DFT results

- NaCeSiS4 (P2_1/m): r2SCAN meta-GGA maximum spin moment within an atomic sphere 0.99 μB
- NpNiSn (Pnma): r2SCAN meta-GGA maximum spin moment within an atomic sphere 3.65 μB, splitting between spin-up and spin-down bands averaged over the top 1 eV of filled states 0.029 eV, avg. spin splitting (CBM to CBM + 1 eV) 0.046 eV, largest transport spin polarization 13 %, energy by which the best altermagnetic configuration is favored over the best non-altermagnetic one -1.7 meV per magnetic atom
- Ni2Pt6Sn (C2/m): r2SCAN meta-GGA maximum spin moment within an atomic sphere 0.93 μB
- BaMnC (P4/nmm): r²SCAN+rVV10 maximum spin moment within an atomic sphere 1.99 μB